First-principles data

r2SCAN+rVV10 gives Ag2GeF8 [C2/m, No. 12] a F 2p orbital occupancy per atom of 5.6 and a barycentre of the filled part of the F 2p band referenced to the valence band edge Ev of -3.30 eV.